| Crystal | Symmetry | Functional | Remark | Highest-frequency Γ mode without LO–TO splitting [1/cm] |
|---|---|---|---|---|
| NiCu6 | C2/m | EAM (force field) | without LO-TO splitting | 255 |
| In₂GaAsSb₂ | Imm2 | GGA-PBE | without LO-TO splitting | 210 |
| Ti2SO | Imm2 | GGA-PBEsol | without LO-TO splitting | 484 |
| ordered AlP₀.₇₅As₀.₂₅ | R3m | GGA-PBE | without LO-TO splitting | 447 |
| Cd2ZnCl6 | C2/m | PET-OMat-S+D3(BJ) (machine-learned potential) | without LO-TO splitting | 243 |
| MnSiSb₂ | P3m1 | PET-OMat-S (machine-learned potential) | without LO-TO splitting | 334 |
| Ti₃Pt₃Ge₂Si | P3m1 | PET-OMat-S (machine-learned potential) | without LO-TO splitting | 322 |
| ordered Sb₂S₁.₅Te₁.₅ | Cm | PET-OMat-S+D3(BJ) (machine-learned potential) | without LO-TO splitting | 235 |
| HfTiGeSi3 | C2 | PET-OMat-S (machine-learned potential) | without LO-TO splitting | 359 |
| copper aluminum iodide (CuAlI₄) | C2/m | PET-OMAD-S+D3(BJ) (machine-learned potential) | without LO-TO splitting | 296 |
| Ru4CoNiAl6 | Cmmm | SevenNet-0 (machine-learned potential) | without LO-TO splitting | 330 |
| intermetallic NiHgAl₄ | R3̄m | MACE-MPA-0 (machine-learned potential) | without LO-TO splitting | 300 |
| manganese cobalt boride (MnCoB₂) | Pmn2₁ | SevenNet-0 (machine-learned potential) | without LO-TO splitting | 739 |
| TlGaSSe | P3m1 | PBE+D3(BJ) | without LO-TO splitting | 284 |
| intermetallic HfZr₂Ni₃Al₃ | Amm2 | SevenNet-l3i5 (machine-learned potential) | without LO-TO splitting | 335 |
| In₂CS | P3m1 | PET-MAD-S 1.6+D3(BJ) (machine-learned potential) | without LO-TO splitting | 557 |
| PdNiSi2 | Pmn21 | GGA-PBEsol | without LO-TO splitting | 435 |
| MoGeSi | I4mm | DFT-LDA | without LO-TO splitting | 364 |
| ordered Cs₀.₂₅K₀.₇₅Cl | R3̄m | PET-OMat-S (machine-learned potential) | without LO-TO splitting | 176 |
| ordered KSnAs₀.₅Sb₀.₅ | P3m1 | GGA-PBE | without LO-TO splitting | 191 |
| intermetallic MnFe₃ | R3̄m | MEAM (force field) | without LO-TO splitting | 249 |
| Mg2CdZnO4 | Cm | MACE-MPA-0 (machine-learned potential) | without LO-TO splitting | 516 |
| ZnSiN₂ | R3̄m | GGA-PBE | without LO-TO splitting | 704 |
| intermetallic Ru₂IrAg | Pmmm | GGA-PBE | without LO-TO splitting | 199 |